First-principles data

| compound | system | functional | remark | distance from the attacked Si to the leaving Si [Å] | distance from the attacked Si to the molecule's Br [Å] | distance from the molecule's Br to the transferred H [Å] | distance from the leaving Si to the transferred H [Å] |
|---|---|---|---|---|---|---|---|
| silicon (amorphous, hydrogenated, 10 at.% H, cell formula H12Si108) | reaction Si-Si + HBr → Si-Br + H-Si of one molecule with one Si-Si bond, at one 2.33 Å bond picked for a low transition state, with the attacked Si bonded to 4 Si, and the leaving Si to 4 Si at angles of 89°, 111° and 134° to the bond, in the product | r²SCAN+rVV10 | a learned potential made the glass; other bonds change too; the attacked bond doesn't fully break | 2.82 | 2.46 | 2.66 | 1.55 |